{"formula": "ordered In0.5GaAl0.5O3", "sg": "No. 8", "xc": "DFT-LDA", "remark": "doubtful: it includes the strain energy of another functional's geometry", "alloy formation enthalpy from the Cm parent compounds Ga3AlO6 and In3AlO6 [meV/atom]": -6.383}